DFT results

Q: What does rev-vdW-DF2 give for WMo₃O₈ (tungsten molybdenum oxide) [P6̄m2] (uniaxial strain ε = +2% along [11̄00])?
A: The electron effective mass is 0.65 mₑ.